First-principles data

With r2SCAN, we obtain for monoclinic CoZnSn (P21/m, #11) a Bader partial charge averaged over Co sites of -0.25 e, a Bader partial charge averaged over Zn sites of 0.12 e and a Bader partial charge averaged over Sn sites of 0.13 e.